DFT results

CsCuPS3 in P21/c by r²SCAN+rVV10 shifted to the HSE06 gap → threshold energy for direct absorption of 1 per micrometer 3.52 eV, computed absorption onset relative to the band gap 0.21 eV, threshold energy for direct absorption of 10 per micrometer 4.14 eV, absorption coefficient at 589 nm from direct transitions 0.00 per μm, maximum theoretical PV efficiency for a 0.5-micrometer-thick absorber (direct absorption only) 1.2 %